With GGA-PBEsol, we obtain for the (010) surface of CoFe (Cmmm) (10.0 Å film) a WF of 5.0 eV.
Calculations on a (11$\bar{2}$0)-oriented WC-type NbN surface (film 4.4 angstroms in thickness) with LDA yield a WF of 4.1 eV. Experiment gives NbN (phase not stated) a work function of 3.92 eV.
With rev-vdW-DF2, we obtain for a 2D form of WReS$_4$ (C2/m, #12) (1 monolayer) a WF of 4.6 eV.
Calculations on a (110)-oriented cubic BAs surface (film 5.1 angstroms in thickness) with GGA-PBEsol yield a WF of 5.5 eV.
With LDA, we obtain for a (010)-oriented alpha-CV$_2$ surface (film 11.4 angstroms in thickness) a WF of 3.9 eV.
Calculations on the (010) surface of Ta3Nb (Cmmm) (4.7 Å film) with GGA-PBE yield a WF of 4.5 eV.
With r²SCAN, we obtain for a neutral Ti vacancy in a sheet of TiSe2 (36-atom cell) (remark: doubtful) a WF of 6.1 eV.
With GGA-PBE, we obtain for a (100)-oriented BiSbTe$_3$ surface (Immm, #71) (film 9.1 angstroms in thickness) a WF of 4.4 eV.